DFT results

crystal	symmetry	system	functional	remark	result
monoclinic Ta3NbAsP3	Cm	-	r²SCAN	-	formation energy from the elements -0.95 eV per atom
tetragonal LuScCu2O2Te2	P4mm	-	PBEsol	without LO-TO splitting	highest phonon wavenumber at q = 0 (without LO–TO splitting) 515 cm^-1
tetragonal Li2Mg2SbAs	P4mm	-	PET-OMat-S (machine-learned potential)	-	mean atomic volume 22.5 A^3/atom
cubic Cu3AsS4	P-43m	pressurized to 0.5 GPa	PBEsol	-	mean density of states in a window of roughly ±0.2 eV centred on EF 0.305 states/eV per atom
A15 Mo3Sn	Pm-3n	-3% biaxial strain in the (001) plane, other dimensions held	HSE06	-	wavenumber of the lowest-lying optical phonon at the Brillouin zone centre (negative if imaginary) 116.1 cm^-1
BiIn3S2Te4	R3m	-	HSE06+D3(BJ)	-	calculated lowest direct bandgap 0.694 eV
rhombohedral Mg3Zn4S7	R3m	-	r²SCAN	-	calculated lowest direct bandgap 2.898 eV
tetragonal TaNiRhZn	I-4m2	-	r²SCAN	-	formation energy from the elements -0.43 eV per atom
hcp Co	P63/mmc	+1.5% shear strain between [1-100] and [0001]	LDA	-	wavenumber of the lowest-lying optical phonon at the Brillouin zone centre (negative if imaginary) 165.7 cm^-1
tetragonal Ga2AsN	P-4m2	-	r²SCAN	-	crystallographic density Dx 5.748 g/cc; avg. NN distance rNN 2.140 Å; mean bond length at the As site for 4-fold coordination 2.364 Å; mean bond length at the N site for 4-fold coordination 2.066 Å
KBaSb	F-43m	-	PBEsol	without LO-TO splitting	highest phonon wavenumber at q = 0 (without LO–TO splitting) 118 cm^-1
NaLaSSe	R3m	-	r²SCAN	without LO-TO splitting	highest phonon wavenumber at q = 0 (without LO–TO splitting) 223 cm^-1